Computed values

3C-SiC, O$_{\mathrm{C}}$–v$_{\mathrm{Si}}$ pair, 3C polytype, charge +1, spin 3/2, about C3v symmetry, nucleus: C with 3 Si at 1.84 to 1.85 Å, with the most spin, mean of 3 alike by HSE06 (remark: a state with opposed spins is lower; not HSE06's ground state) -> isotropic ¹³C hyperfine coupling constant 34.8 MHz, ¹³C anisotropic hyperfine parameter b (A∥ = a + 2b) 21.5 MHz, Voronoi spin population of the atom 0.771 electrons, integrated s spin density inside the atomic PAW sphere 0.027 electrons, atomic p spin population ρ$_p$ (PAW sphere) 0.365 electrons